| compound | space group | case | functional | substitution energy [eV] |
|---|---|---|---|---|
| KMnCl3 | I4/mcm | S substituting for Cl (2-fold site), 1 in 24 | r2SCAN+rVV10 | 2.7 |